Calculated properties

According to ωB97M-V//ωB97X-D3(BJ), the gas-phase dissociation SrMe → Sr + CH3 (remark: not checked against measurements) has a BDE at 0 K of 1.34 eV.
At the RPBE//rev-vdW-DF2 level, the reaction CNH* → NH* + C* on Si-terminated C49-TiSi2(021) (axes a < c < b) (remark: not checked against measurements) shows an energy change of the surface reaction, each species adsorbed on its own of -1.21 eV.